- In6 Ir6 Sr1 (Immm): r2SCAN meta-GGA number of electrons in occupied 5d states per Ir atom 8.1, E_F-referenced center of mass of the occupied Ir 5d partial DOS -2.47 eV, number of electrons in occupied 5s states per In atom 1.1, E_F-referenced center of mass of the occupied In 5s partial DOS -6.11 eV, number of electrons in occupied 5p states per In atom 2.1, E_F-referenced center of mass of the occupied In 5p partial DOS -3.72 eV